Calculated properties

1. orthorhombic NiCuGa2 (No. 62): r2SCAN wavelength at the reflectance minimum 700 nm, minimum reflectance of the dip 54 %
2. rhombohedral BiZrS2 (No. 166): r2SCAN wavelength at the reflectance minimum 520 nm, minimum reflectance of the dip 32 %
3. monoclinic La4Sb2AsN2 (No. 12): r2SCAN+rVV10 wavelength at the reflectance minimum 610 nm, minimum reflectance of the dip 25 %
4. rhombohedral Ca4Mg3 (No. 148): r2SCAN wavelength at the reflectance minimum 390 nm, minimum reflectance of the dip 51 %
5. Ba3Bi4 (Cmcm): r2SCAN+rVV10 wavelength at the reflectance minimum 520 nm, minimum reflectance of the dip 44 %
6. orthorhombic Sr2AuAs (No. 38): r2SCAN+rVV10 wavelength at the reflectance minimum 420 nm, minimum reflectance of the dip 38 %
7. Sr2AgTe3 (Cmcm): r2SCAN+rVV10 wavelength at the reflectance minimum 680 nm, minimum reflectance of the dip 8 %
8. monoclinic Ba2InGa2Sb4 (No. 12): r2SCAN+rVV10 wavelength at the reflectance minimum 690 nm, minimum reflectance of the dip 44 %